Simulation summary

At the LAK on r²SCAN geometries level, an In atom (bonded to 5 O; 2.79 Å from the defect) at interstitial H (charge +1; as a hydroxyl; nearest metals Ga at 2.3 Å, In at 2.7 Å, In at 2.8 Å, Ga at 2.8 Å and In at 3.0 Å) in amorphous InGaZnO4 (remark: such values missed their lab check, which had only other elements; a learned potential made the glass) shows a ¹¹⁵In quadrupolar coupling constant C_Q of -134 MHz.